| crystal | space group | case | method | remark | highest Γ-point phonon frequency [cm⁻¹] |
|---|---|---|---|---|---|
| Al1 Ga1 P2 | P-4m2 | -2.4% biaxial strain parallel to (100) | PBEsol | without LO-TO splitting | 458 |